Calculated properties

α-Ga2O3 (R-3c) with Ti on 1.56% of the Ga sites (6.5×10²⁰ cm⁻³), periodic array of neutral dopants, at the undoped r2SCAN lattice, site symmetry 1, no spin-orbit coupling
functional: r2SCAN
remark: not checked against measurements; another form is close in energy, and other methods may prefer it; dopant states pin the Fermi level, so the carrier count is an estimate
Fermi level above the conduction band edge: 0.248 eV

Te-doped AlAs (F-43m, 3.4×10²⁰ cm⁻³, 1.56% of As sites substituted), periodic dopants in charge state q = 0, undoped lattice parameters from r2SCAN, w/o SOC
functional: HSE06 on r2SCAN geometries
remark: not checked against measurements
Fermi level above the conduction band edge (undoped host with as many electrons in rigid bands): 0.224 eV
density of states at the Fermi level (undoped host with as many electrons in rigid bands): 2.5e+21 per eV per cm³

wurtzite CdSe (P6₃mc) with an Ga-for-Cd substitution of 6.25%, 1.1×10²¹ per cm³, ordered neutral dopants, r2SCAN+rVV10 lattice parameters of the pristine host, spin-orbit coupling neglected
functional: r2SCAN
remark: not checked against measurements; the Fermi level is uncertain
Fermi level above the conduction band edge: 1.388 eV

BP (F-43m) with Ge on 3.12% of the B sites (1.3×10²¹ cm⁻³), periodic array of neutral dopants, at the undoped r2SCAN lattice, no spin-orbit coupling
functional: LAK on r2SCAN geometries
remark: not checked against measurements
Fermi level above the conduction band edge: 0.269 eV

F-doped cubic SrTiO3 (Pm-3m) with 2.08% of the O sites substituted (1.0×10²¹ cm⁻³), periodic dopants in charge state q = 0, undoped lattice parameters from r2SCAN, w/o SOC
functional: TASK on r2SCAN geometries
remark: not checked against measurements; forms that distort the whole host were lower
Fermi level above the conduction band edge (undoped host with as many electrons in jellium): 0.140 eV

Ia-3 In2O3 with 4.8×10²⁰ F atoms/cm³ occupying 1.04% of the O positions, periodic dopants in charge state q = 0, undoped lattice parameters from r2SCAN, w/o SOC
functional: TASK on r2SCAN geometries
remark: not checked against measurements
Fermi level above the conduction band edge: 0.757 eV

Si-doped InSb (F-43m, 9.0×10²⁰ cm⁻³, 6.25% of In sites substituted), ordered neutral dopants, r2SCAN+rVV10 lattice parameters of the pristine host, spin-orbit coupling neglected
functional: r2SCAN
remark: not checked against measurements; the Fermi level is uncertain; the doped cell's gap is inverted; the sampled k-points may miss some valleys
Fermi level above the conduction band edge: 1.088 eV

Zn2SnO4 (P4122) with Sb on 25% of the Sn sites (3.1×10²¹ cm⁻³), periodic array of neutral dopants, at the undoped r2SCAN lattice, no spin-orbit coupling
functional: TASK on r2SCAN geometries
remark: not checked against measurements
Fermi level above the conduction band edge (undoped host with as many electrons in rigid bands): 1.801 eV
density of states at the Fermi level (undoped host with as many electrons in rigid bands): 3.8e+21 per eV per cm³